First-principles data

Crystal	Space group	Case	Method	Remark	Result
perovskite SrTiO3 with 3 Ba for Sr in 4 formula units	-	lowest arrangement found, (001) film at -1% biaxial strain, space group P4mm, pseudocubic axes a ≤ b, single domain at 0 K and fixed strain	LDA	the same calculation in r2SCAN+rVV10 missed its lab check; functionals give different space groups; for one orientation of the dopants; the cell is polar, so this may be a frozen ferroelectric's response; omits the quantum motion that keeps real SrTiO3 non-polar	⟨εs⟩ 226; static εr perpendicular to the film surface 45.4; static dielectric constant along a 316; b-axis static dielectric constant 316; static permittivity parallel to the c axis 45.4
cubic hafnium mononitride	Fm-3m	Pt_i	optB86b-vdW on r2SCAN geometries	not checked against measurements; it pushes an atom of N off its site	heat of solution of Pt from bulk platinum 8.75 eV
fcc Cu(100) capped with a thin melt-quenched TaN layer	-	layer coverage 45 nm⁻², mean over 2 configurations, surface supercell area 102 Å²	LAK + Boltzmann transport	the same calculation in r2SCAN missed its lab check; a learned potential made the layer	surface diffuseness 1 − p (0 = fully specular) 1.022; dρ/d(1/t) per surface in the thick-film limit 11.66 μΩ cm nm
amorphous oxide with a metal composition of In:Ga:Zn = 5:1:6	-	Ga atom (with a share of the trapped electrons; neighbours O at 1.82, 1.86 and 1.91 Å; nearest metal In at 2.71 Å; 1.48 Å from the defect) at an O vacancy (charge 0; the missing O was bonded to 1 In, 1 Ga and 2 Zn; nearest metals Ga at 1.5 Å, In at 2.0 Å, Zn at 2.1 Å, Zn at 2.8 Å and Zn at 2.9 Å)	r²SCAN	a learned potential made the glass	additional s electron count in the atom's sphere compared with its defect-free value 0.07
the gas-phase dissociation InMe2(nPr)⁻ → InMe(nPr) + CH3⁻	-	-	ωB97M-V//ωB97X-D3(BJ)	not checked against measurements	0 K dissociation energy 2.93 eV
a-Al2O3 with a surface OH coverage of 7.2 per nm²	-	reaction O-H* + MoF6 → O-MoF5* + HF at a full inhibitor layer of acetic acid (bound by AcOH + OH* → C2H3O2* + H2O; 5.4 per nm²), 1.11 nm² of surface per supercell	rev-vdW-DF2//r2SCAN+rVV10	not checked against measurements; one patch of a glass that a learned potential made; the reference layer relaxed to a lower form; the slab has a lower form	reaction energy between isolated reactants and isolated products 2.37 eV
CCHCH(O)CH2CH2CH ring adsorbed on W(110)	-	-	rev-vdW-DF2	this method missed its lab check	formation energy relative to H2O(g), CH4(g) and H2(g) 3.51 eV
the reaction MoCl5* → MoCl4* + Cl* on Mo(110) precovered with 10.7 H per nm²	-	1.12 nm² cell	rev-vdW-DF2	this method missed its lab check on clean surfaces' barriers; the saddle has no imaginary mode on a rigid slab; the layer rearranges into a higher form than its reference, and a lower one may exist	energy of the activated complex relative to the reactant in the gas phase -4.76 eV